crystal  space group  theory  result
orthorhombic CdZnO2  Pna21, orthorhombic  r2SCAN shifted to the HSE06 gap  long-wavelength refractive index 2.14; high-frequency dielectric constant 4.56; index of refraction n for 589 nm light 2.27; optical anisotropy Δn in the long-wavelength limit 0.014; Δn(589 nm) 0.090; direct-transition absorption onset at α = 1 × 10⁴ cm⁻¹ 1.61 eV
cubic MgZn  Pm-3m, cubic  r²SCAN  imaginary part of the interband dielectric function at 0.5 eV 30; imaginary part of the interband dielectric function at 0.75 eV 71; imaginary part of the interband dielectric function at 1 eV 103; imaginary part of the interband dielectric function at 1.25 eV 32; imaginary part of the interband dielectric function at 1.5 eV 15; imaginary part of the interband dielectric function at 2 eV 5.8
monoclinic NbMnP  P21/m, monoclinic  r²SCAN  (ρλ)_max (worst transport axis) 39.7 ×10⁻¹⁶ Ω m²; spin polarization of the current -10 %
monoclinic CsNp(SO4)2  P21/c, monoclinic  r2SCAN+U  sulfur 3p occupation number per atom 1.2; S 3p-band center vs. VBM (occupied states) -8.30 eV; oxygen 2p occupation number per atom 4.8; O 2p-band center vs. VBM (occupied states) -5.00 eV
monoclinic CrTiVTe4  Cm, monoclinic  r²SCAN  DOS(EF) (with SOC) 0.27 per eV per atom
monoclinic Mn2FeI6  C2/m, monoclinic  r2SCAN+U+rVV10  electron band mass 9.20 m0
monoclinic CuNiV4O12  C2, monoclinic  r2SCAN+U  bulk-to-shear modulus ratio 2.11; longitudinal wave velocity 5.71 km s⁻¹; shear wave velocity 3.08 km s⁻¹; average sound velocity 3.43 km s⁻¹; θD 434 K; κph,min 1.2 W/m·K
monoclinic MoO(P2O7)  C2/m, monoclinic  r2SCAN+SOC  valence-band spin-splitting energy 0.00 meV; valence-band spin-splitting coefficient α 0.00 eV Å; magnitude of the conduction-band spin splitting 0.00 meV; k-linear conduction-band spin-splitting coefficient 0.00 eV Å
trigonal KNaPuCl6  P-31c, trigonal  r2SCAN+rVV10  nearest-neighbour bond length d(Pu–Cl) 2.60 Å; nearest-neighbour bond length d(Na–Cl) 2.77 Å; nearest-neighbour bond length d(K–Cl) 3.09 Å
C14H9ClN2O2  P21  r2SCAN+rVV10  calculated band gap 3.06 eV
orthorhombic Y3RhIr2Zn2Sn  Amm2, orthorhombic  r²SCAN  CIELAB lightness L* 77; CIE a* 2; yellowness (b*) -1; C* 2
Ni6SnSi  P4/mmm  r²SCAN  bulk modulus K 208 GPa
FrIF4  I4/mcm  r²SCAN  iodine 5p occupation number per atom 3.0; I 5p-band center vs. VBM (occupied states) -3.08 eV; fluorine 2p occupation number per atom 5.5; F 2p-band center vs. VBM (occupied states) -3.55 eV
monoclinic K2Y2US6  C2/m, monoclinic  r2SCAN+rVV10 shifted to the HSE06 gap  long-wavelength refractive index 2.06; high-frequency dielectric constant 4.25; index of refraction n for 589 nm light 2.13; optical anisotropy Δn in the long-wavelength limit 0.151; Δn(589 nm) 0.183; Abbe number (νd) 18
triclinic ZnMn3O10  P-1, triclinic  r2SCAN+U+rVV10  dE_g/dP -170 meV/GPa; calculated band gap volume deformation potential 4.05 eV; calculated change in the smallest direct energy gap per unit volumetric strain 3.79 eV; fractional change in magnetic moment per fractional change in volume 0.11; modulus of hydrostatic compression 23.7 GPa
WPd12Sn3  P4/mmm  r²SCAN  calculated band gap 0.00 eV